| crystal | system | method | remark | E_f(strained) − E_f(unstrained) for q = +1 at EF = E_VBM, hydrostatic ΔV/V0 = -1.5% [meV] | formation energy relative to the unstrained crystal at -2% biaxial strain in the (001) plane, most stable orientation, defect charge +1, Fermi energy at the valence band edge [meV] | formation energy relative to the unstrained crystal at +2% biaxial strain in the (001) plane, most stable orientation, defect charge +1, Fermi energy at the valence band edge [meV] | strain-induced shift in formation energy for the lowest-energy defect orientation, uniaxial stress along [110], -1% strain, q = +1, EF = E_VBM [meV] |
|---|---|---|---|---|---|---|---|
| beta-SiC | Al substitutional on Si paired with C on the Si site, global-minimum configuration found for each charge state | HSE | a charge isn't stable at this strain; not checked against measurements | -64 | -115 | 193 | 10 |